Calculated properties

rutile (titania), Al–vacancy complex (Al_Ti–V_O), charge 0, spin 1/2, about C1 symmetry, nucleus: Ti with 6 O at 1.99 to 2.08 Å, with the most spin / DD-PBE0 on HSE06 geometries (remark: hardly checked against measurements for such a metal; much of the isotropic part may be the PAW potential's error; the orbital term is left out, and may be large) / ⁴⁷Ti Fermi contact term a_iso 24.1 MHz